{"compound": "AgGaZr", "space_group": "P6₃/mmc, no. 194", "system": "fixed ZrCuGa cell", "method": "revTPSS", "calculated band gap [eV]": 0.00}
{"compound": "Al₆InP₆Sb", "space_group": "R3m, no. 160", "system": "fixed GaAl₆P₆Sb cell", "method": "hybrid DFT (HSE06)", "calculated band gap [eV]": 0.38}
{"compound": "CH₄N₂Se", "space_group": "Pmc2₁, no. 26", "method": "evGW0@r2SCAN", "calculated band gap [eV]": 5.65}
{"compound": "Ga2Ge3S3Te3", "space_group": "R3m", "method": "HSE12s", "calculated band gap [eV]": 0.00}
{"compound": "Br₅Cs₂IMo", "space_group": "I4mm, no. 107", "system": "ε_biax = -1.5% in the (001) plane", "method": "DFT (r2SCAN)", "calculated band gap [eV]": 0.00}
{"compound": "Ga₃InN₃Sb", "space_group": "Cm, no. 8", "system": "ε_biax = -1.2% in the (001) plane", "method": "AM05", "calculated band gap [eV]": 0.00}
{"compound": "Hg₄Mg₃Se₂Te₅", "space_group": "R3m, no. 160", "system": "under uniaxial strain of +1.6% in the [0001] direction, other dimensions fixed", "method": "hybrid DFT (HSE06)", "calculated band gap [eV]": 0.51}
{"compound": "C₃H₅N₉", "space_group": "P1̄, no. 2", "system": "ε_biax = -1% in the (001) plane", "method": "HISS", "calculated band gap [eV]": 5.19}
{"compound": "PdSiZr", "space_group": "Pnma, no. 62", "system": "ε_biax = +1.5% in the (001) plane", "method": "DFT (PBEsol)", "calculated band gap [eV]": 0.00}
{"compound": "carbon diselenide", "space_group": "Cmce, no. 64", "method": "DFT (r2SCAN)", "calculated band gap [eV]": 2.65}
{"compound": "Mo2ReSSe5", "space_group": "Cm", "system": "at 2 GPa", "method": "rev-vdW-DF2", "calculated band gap [eV]": 0.00}
{"compound": "C₄SiTa₂Zr", "space_group": "P3m1, no. 156", "method": "DFT (PBEsol)", "calculated band gap [eV]": 0.00}
{"compound": "Bi₆O₁₂Os", "space_group": "R3̄, no. 148", "method": "r2SCAN+D3(BJ)", "calculated band gap [eV]": 0.00}
{"compound": "Ba₂O₆SrW", "space_group": "C2/m, no. 12", "method": "hybrid DFT (HSE06)", "calculated band gap [eV]": 4.31}
{"compound": "ordered AlAs₀.₅Sb₀.₅", "space_group": "R3m, no. 160", "method": "hybrid DFT (HSE06)", "calculated band gap [eV]": 1.34}
{"compound": "Ta₂W₃", "space_group": "I4/mmm, no. 139", "method": "DFT (r2SCAN)", "calculated band gap [eV]": 0.00}